{"formula": "BaP₂", "sg": "No. 14", "case": "(010) facet", "xc": "r2SCAN+rVV10", "IP [eV]": 2.72}